Simulation summary

We ran PBE+D3(BJ) on SnReS2Se2 in P-6m2 and found that its density of electronic states g(E) within roughly 0.2 eV on either side of the Fermi level is 0.477 states/eV per atom. When GeSi2N4 in No. 6 is calculated with GFN1-xTB (tight binding) (remark: doubtful), the electron effective mass is 1.31 m_0. We ran MACE-MPA-0 (machine-learned potential) on In3GaN2As2 in P3m1 and found that its compression modulus is 75 GPa. We ran revPBE+D3 on Na3As-type rubidium antimonide (-3% uniaxial strain along [1-100]) and found that its atomic volume is 50.9 Å^3/atom. We ran PBE on hexavanadium tridecaoxide in No. 12 and found that its density of electronic states g(E) within roughly 0.4 eV on either side of the Fermi level is 0.318 states/eV per atom, its spin polarization around the Fermi energy is 65.76 % and its maximum spin magnetic moment on a single atom is 0.735 μ_B. When WRe2 in No. 69 is calculated with PBEsol (remark: without LO-TO splitting), the maximum zone-center phonon frequency (no LO-TO splitting) is 194 cm-1. When In2AsSb in P3m1 is calculated with PBE, the softest optical mode frequency at q = 0 (negative if unstable) is 33.30 cm-1. We ran PBE on La2AlAs3 in No. 187 (at 0.5 GPa) and found that its atomic volume is 26.5 Å^3/atom.